DFT results

inverse spinel Al2NiO4 (P4122, #91) | r²SCAN | formation enthalpy -2.71 eV/atom [measured: Al2NiO4 (Fd-3m): formation enthalpy = -459.25 kcal/mol (298 K)]
CaYNiF7 (P63mc) | r2SCAN+U | formation enthalpy -3.58 eV/atom
orthorhombic IrTa (Cmcm, #63) | r2SCAN+rVV10 | formation enthalpy -0.64 eV/atom
monoclinic AlFe3Pt8 (C2/m, #12) | r²SCAN | formation enthalpy -0.44 eV/atom
monoclinic Ag2CdS3SeSi (Cm, #8) | r²SCAN | formation enthalpy -0.53 eV/atom
orthorhombic Ba3MgTe4 (Pnma, #62) | r²SCAN | formation enthalpy -1.78 eV/atom
Ti5Cu8Zn3 (Pm-3m) | GGA-PBEsol | formation enthalpy -0.11 eV/atom
monoclinic Ba2O24Re3Sr6Ti5 (C2/m, #12) | r2SCAN+U | formation enthalpy -3.03 eV/atom
trigonal Gd3O12Tl5 (P-3m1, #164) | r²SCAN | formation enthalpy -1.84 eV/atom
orthorhombic CSn4 (Pmma, #51) | r²SCAN | formation enthalpy 0.36 eV/atom
orthorhombic FeLuSi (Pnma, #62) | r²SCAN | formation enthalpy -0.55 eV/atom
monoclinic AuRu3Sc (Cm, #8) | r²SCAN | formation enthalpy -0.04 eV/atom
hexagonal Se4Sr2Zr (P-62m, #189) | r²SCAN | formation enthalpy -1.98 eV/atom
CaRu2O5 (P21/c) | r²SCAN | formation enthalpy -1.69 eV/atom
Heusler Ni2ZrGa (Fm-3m) | r²SCAN | formation enthalpy -0.54 eV/atom
tetragonal Co9H5 (I4/mmm, #139) | r²SCAN | formation enthalpy 0.10 eV/atom